Calculated properties

When substitutional Mo on the Al site in cubic Al8SbAs7 (F-43m) (site 16e of an ordered alloy, neighbours 3×As and 1×Sb, ⟨d⟩ = 2.49 Å) is calculated with DFT-HSE06 (remark: less sure for a partly filled d or f shell; a charge may not be stable), the (-1/0) level relative to the valence band maximum is 1.63 eV and the (-1/0) level's depth below the conduction band minimum is 0.03 eV. We ran DFT-PBEsol on Cu/Ti(0001) (single adatom, B step, triangular microfacet) and found that its dNN(Ti) at the step foot is 2.52 angstrom and its magnitude of the Hirshfeld spin moment at the step's foot is 0.01 Bohr magnetons. We ran LAK on r2SCAN geometries on a Zn atom (bonded to 4 O; 3.36 Å from the defect) at an O vacancy holding two H (charge +2; as one H on metal and a hydroxyl; the missing O was bonded to 3 In; nearest metals In at 1.9 Å, In at 2.3 Å, In at 2.7 Å, Zn at 3.3 Å and Zn at 3.4 Å) in amorphous In-Zn-O with In:Zn = 1:1 (remark: such values missed their lab check; a learned potential made the glass; includes a lasting rearrangement of the glass) and found that its QCC C_Q for Zn-67 is 22.9 MHz. When a free-standing (001) film of 6 cation layers cut from polar orthorhombic (Pca21) Hf0.5Zr0.5O2 (polar axis c, Hf and Zr in alternate planes, 1×2 cell, with 3 × (OH⁻ added on the positive face and H⁺ added on the negative face) per 53 Å² cell) is calculated with LDA on r2SCAN+rVV10 geometries (remark: not checked against measurements; includes the effect of the field from its faces' net charge; rough, as the bare film leaves this phase), the reaction energy relative to the bare film per pair of charges added to the surfaces, with uptake of H2O (negative if favorable) is -2.023 eV. When Tc on Al's site in wurtzite AlN (P63mc) (charge +1, spin 1/2, about Cs symmetry, nucleus: Tc with 4 N at 1.90 to 2.07 Å, part of the defect and with the most spin) is calculated with r2SCAN on HSE06 geometries (remark: not checked against measurements), the e²qQ/h of ⁹⁹Tc is -41.3 MHz. When N in an interstitial position in sphalerite (zinc sulphide) is calculated with DFT-HSE06 (remark: a lower state may be missing; the host's gap may be too narrow; this method missed its lab check), the (0/+1) level relative to the valence band maximum is 1.12 eV, the (0/+1) level's depth below the conduction band minimum is 2.26 eV, the (-1/0) level relative to the valence band maximum is 2.37 eV and the (-1/0) level's depth below the conduction band minimum is 1.01 eV. We ran PBEsol on HSE06 geometries on an Al vacancy paired with substitutional Ga on the Al site in alpha-aluminum oxide (charge 0, spin 3/2, about C1 symmetry, nucleus: O with 3 Al at 1.87 to 1.94 Å, 3.23 Å from the atom with the most spin) (remark: a state with opposed spins is lower; the ground state is unsure) and found that its isotropic ¹⁷O HFCC is -8.79 MHz, its ¹⁷O dipolar hyperfine coupling T (A∥ = a_iso + 2T) is -30.4 MHz, its eQV_zz/h at the ¹⁷O nucleus is -8.78 MHz and its Voronoi spin population of the atom is 0.595 electrons. We ran r2SCAN+rVV10 on the reaction Te-O + H2O → Te-OH + H-O of one molecule with one Te-O bond in amorphous-phase TeO2 (breaking one 2.13 Å bond, chosen for its low saddle-point energy, between an attacked Te with 4 O ligands and a leaving O linking 2 Te at an angle of 112°) (remark: a learned potential made the glass; other bonds change too) and found that its ZPE correction to the energy of the reactant complex (relative to the isolated molecule and pristine glass) is 0.09 eV. When an O atom (bonded to 1 In, 1 Ga and 1 Zn; 3.22 Å from the defect) at an O vacancy (charge 0; the missing O was bonded to 1 Ga and 2 Zn; nearest metals Zn at 1.3 Å, Ga at 1.6 Å, Ga at 2.8 Å, Zn at 2.9 Å and Zn at 3.4 Å) in amorphous phase of In-Ga-Zn-O with 1:3:6 cation stoichiometry is calculated with DFT-r2SCAN (remark: not checked against measurements; a learned potential made the glass; with the core hole its sign may differ), the initial-state O 1s core-level shift (CLS) from the mean O binding energy in the defect-free film is 0.04 eV and the initial-state O 1s core-level shift (CLS) from the same atom's binding energy in the pristine structure is -0.21 eV. We ran DFT-PBEsol on the band of the rock of CH3 bonded to N (mixed with the rock of CH3 bonded to C; the lower in wavenumber of 2 such; 2 modes per cell) at the reacting site after the step Ge-H* + Hf(NEtMe)4 → Ge-NEtMe* + HfH(NEtMe)3 on H-saturated Ge(100)-2×1 (two H per dimer, one on each Ge) (simulation cell of 1.3 nm²) (remark: not checked against measurements; the product may have lower forms; rough, from few k-points) and found that its absolute IR intensity A per cell (E ∥ surface, both directions summed) is 38 km/mol. We ran DFT-r2SCAN on a Zn atom (bonded to 4 O at 1.93 to 2.13 Å) in amorphous In-Zn-O with In:Zn = 1:2 (pristine structure from quench run 5) (remark: such values missed their lab check; a learned potential made the glass) and found that its QCC C_Q for Zn-67 is 24.8 MHz and its electric field gradient asymmetry parameter is 0.15. We ran RPBE//rev-vdW-DF2 on H2* dissociation to 2 H* on Ru(0001) + 2.5 MeCp/nm² (A = 1.59 nm²) (remark: the clean surface's cell may differ in width) and found that its TS energy shift, covered minus clean surface, gas-referenced is 0.24 eV. When a single adatom of Ir at a step of type A (square microfacet) on Os(0001) is calculated with RPBE (remark: the same calculation in r2SCAN+rVV10 missed its lab check on metal adatoms), the adatom binding energy at the foot of the step, relative to the free atom (negative if bound) is -6.942 eV. We ran binary-encounter-Bethe (BEB) theory on G0W0 levels//ωB97X-D3(BJ) on gaseous GaHI2 (name: hydridodiiodogallium) (remark: this method missed its lab check) and found that its maximum total electron-impact ionization cross section is 14.4 Å². We ran r2SCAN with a full core hole on an O atom (neighbours Zn at 1.98 Å (which has 5 O), Zn at 2.02 Å (4 O), In at 2.11 Å (6 O), In at 2.40 Å (6 O)) in amorphous In-Zn-O with In:Zn = 5:1 (quenched, defect-free, sample ID 7, 1 eV broadening applied, energy calibrant: measured ZnO peak) (remark: not checked against measurements; a learned potential made the glass) and found that its O K-edge σ_abs at peak 1 of 4 is 0.98 Mb, its absolute height of the 2nd of 4 peaks in the oxygen K-edge absorption spectrum is 0.80 Mb, its O K-edge absorption cross section at the 3rd of 4 peaks is 0.74 Mb and its O K-edge absorption cross section at the 4th of 4 peaks is 0.40 Mb. We ran PBEsol ΔSCF on r2SCAN+rVV10 geometries on a surface O atom (bonded to 2 Hf, and to Mo of the adsorbate; accepting an H bond from O; 0.3 Å below the adsorbate-free surface's top heavy atom) beside the adsorbed product of the step N-H* + MoO2Cl2 → N-MoO2Cl* + HCl on aminated m-HfO2(001) with 3.8 bridging NH2/nm² and 3.8 bridging OH/nm² (adsorbed at a surface density of 0.95 × 10¹⁴ per cm²) (remark: its lab check passed, but had no case like this; the surface is metastable, as it has a lower form; the product may have lower forms) and found that its O 1s core-level binding energy (CLBE, from the surface's pre-adsorption vacuum level, aligned to one measured peak) is 534.96 eV and its XPS chemical shift of O 1s from the substrate component is 0.15 eV. When an ordinary bond between two Si atoms near the boundary between SiO2 and Si0.75Ge0.25(001) epitaxially strained to Si (distance from interface 1 into the Si0.75Ge0.25: 1.5 Å) is calculated with TASK (remark: one site in one model; shallow levels aren't counted), the defect charge q stable over the whole Si0.75Ge0.25 bandgap is 0.00 e. When interstitial O near the interface of amorphous HfO2 on amorphous InGaZn4O7 (0.1 Å into the amorphous HfO2 from interface 2, bonded to 1 O at charge +2, bonded to 2 Hf + 1 In at charge -2) is calculated with HISS (remark: one site in one model; a metastable level in HSE06; the defect moves or rebonds away from this site; not converged with the cell's size; the same calculation in HSE06 missed its lab check), the thermodynamic transition level ε(+1/-2) relative to the valence band maximum of amorphous InGaZn4O7 is 2.18 eV. We ran r2SCAN+rVV10 on the band of the O-H stretch of hydrogen-bonded OH bonded to two Zn (one mode per cell) at the reacting site after the step O-H* + Si(OEt)4 → O-Si(OEt)3* + EtOH on amorphous InGaZnO4 surface carrying 6.9 × 10¹⁴ OH/cm² (simulation cell of 1.2 nm²) (remark: not checked against measurements; one small patch, and a learned potential made the glass; the product may have lower forms) and found that its IR intensity per cell from the dynamic dipole normal to the surface is 100 km/mol. We ran B3LYP-D4/C-PCM with no outer waters on [Hf(C6H4O2)2(OH)2]²⁻ in aqueous solution (distorted octahedral, singlet, ligand bound by 4 phenolic O; ligand, in any protonation state: catecholate) and found that its shortest bond length from Hf to the ligand's phenolic O is 2.137 Å, its longest bond length from Hf to the ligand's phenolic O is 2.156 Å and its Hf–O(hydroxo) bond length is 2.058 angstrom. When an O atom (bonded to 2 In and 1 Ga; 3.30 Å from the defect) at interstitial H (charge +1; as a hydroxyl; nearest metals Ga at 2.4 Å, In at 2.6 Å, In at 2.7 Å, In at 3.0 Å and Ga at 3.1 Å) in amorphous In-Ga-O with In:Ga = 1:2 is calculated with LAK on r2SCAN geometries (remark: such values missed their lab check; a learned potential made the glass), the C_Q (e²qQ/h) of ¹⁷O is 5.18 MHz. When the etch step (*Ge)2SiF2 + F2(g) → (*Ge)SiF3 + *GeF (F2 breaking the Si-Ge back bond; once the site has reacted with 1 F2) on Si0.5Ge0.5(100)-(2×1), with one F on each dimer atom (at a site where one Si atom starts bonded to F at 1.58, F at 1.59, Ge at 2.37, Ge at 2.37 Å, 1.22 nm² cell) is calculated with RPBE//r2SCAN+rVV10 (remark: not checked against measurements; one random arrangement of the alloy), the binding energy of the reactant on the surface before reaction (negative if bound) is 0.18 eV. We ran G0W0@ωB97X-D3(BJ)//ωB97X-D3(BJ) on gaseous SiHFI (name: fluoroiodosilyl radical) (remark: not checked against measurements) and found that its electron binding energy of occupied level 13, numbered downward from the highest with degenerate levels taken together is 37.5 eV. When Li on Mg's site in MgZnO2 (Pmc21) (an ordered alloy) is calculated with DFT-r2SCAN, the nearest-neighbour Li–O distance, charge state 0 is 1.89 angstrom and the Δr(Li) from the lattice site, q = 0 is 0.22 angstrom.